Calculated properties

According to rev-vdW-DF2, the barrier-top configuration for S diffusion into stepped Rh(211) (1.4 S/nm², most stable surface site ↔ most stable subsurface site within the top 2.15 Å) (remark: the saddle leads to a state with a displaced host atom) has a height of S above the clean surface's top atoms of -1.09 Å, a distance from S to the nearest Rh of 2.13 Å and a Bader charge of S of -0.23 e.